Calculated properties

Crystal & Symmetry & System & Functional & Remark & Result \\
\hline
hexagonal N₅V₂W₃ & P-6m2 & neutral vanadium-on-W antisite defect (site 2 of 2), 40-atom simulation cell, with respect to the elemental phases & OFR2 & doubtful: it includes the strain energy of another functional's geometry & formation energy -2.65 eV \\
cubic Pt₃V & Pm-3m & substitutional As on the vanadium site, doped with 25% arsenic & r²SCAN+SOC & - & density of states within about 0.4 eV of the Fermi level 0.859 states/eV per atom; net spin moment of the cell 4.816 μB; largest spin moment on one atom 1.696 μB; largest orbital moment on one atom, in size 0.053 μB \\
SrPdZnGa2 & I-4m2 & (100) surface, 4.4 Å film & DFT (r2SCAN) & - & density of states within about 0.2 eV of the Fermi level 0.548 states/eV per atom \\
rhombohedral Ge₄Pd₃ & R-3m & substitutional Zn on the Pd site (next to 7 Ge and 1 Pd), sublattice concentration 1/12 & hybrid DFT (HSE06) & - & substitution energy 1.43 eV \\
Ti5AlSb2 & I4/mcm & (101) surface, 4.6 Å film & BEEF-vdW & - & density of states within about 0.2 eV of the Fermi level 1.502 states/eV per atom \\
rhombohedral CoFe₃Si₄ & R3 & neutral Si-on-Co antisite defect, 32-atom supercell & DFT (r2SCAN) & - & density of states within about 0.4 eV of the Fermi level 0.380 states/eV per atom; spin polarisation near the Fermi level -18.50 %; net spin moment of the cell 7.316 μB; largest spin moment on one atom 1.046 μB \\
trigonal Ba₃Cu₄P₄ & P-3m1 & neutral interstitial B, 33-atom simulation cell, with respect to the elemental phases & DFT (PBEsol) & - & formation energy 0.32 eV \\
KIrF6 & - & (11-20) film, about 8 Å thick (on the ordered crystal's own axes) & DFT (LDA) & - & largest spin moment on one atom 1.226 μB \\